Calculated properties

| Compound | Case | Functional | Remark | Formation energy (against Ru(s), CH4(g), H2O(g), HCl(g) and H2(g)) [eV] |
|---|---|---|---|---|
| RuCl2(CO) adsorbed on Ru(0001) precovered with 9.8 O per nm² | 1.02 nm² cell | r²SCAN+rVV10//rev-vdW-DF2 | the same calculation in rev-vdW-DF2 missed its lab check on clean surfaces; the layer rearranges into a higher form than its reference, and a lower one may exist | 0.81 |